Within r2SCAN with semicore states, In-Ga-Zn oxide (amorphous, 2:3:1 metal atomic ratio) (defect-free) (remark: such values missed their lab check, which had only other elements; a learned potential made the glass) is found to have a mean size of the quadrupole coupling C_Q of ¹¹⁵In (mean over 8 quenched samples) of 222 MHz, a mean size of the quadrupole coupling C_Q of ¹¹⁵In (lowest of 8 quenched samples) of 208 MHz, a mean size of the quadrupole coupling C_Q of ¹¹⁵In (highest of 8 quenched samples) of 238 MHz and a scatter (1σ) of the mean size of the quadrupole coupling C_Q of ¹¹⁵In (over 8 quenched samples) of 11 MHz.
The 54 In atoms in amorphous ternary oxide containing indium and gallium in a mole ratio of 3 to 1 (defect-free, quenched sample 8) was studied in LAK on r2SCAN geometries (remark: such values missed their lab check, which had only other elements; a learned potential made the glass), where its mean size of the quadrupole coupling C_Q of ¹¹⁵In (over all) equals 190 MHz, its mean size of the quadrupole coupling C_Q of ¹¹⁵In (over the 18 bonded to 5 O) equals 205 MHz and its mean size of the quadrupole coupling C_Q of ¹¹⁵In (over the 33 bonded to 6 O) equals 181 MHz.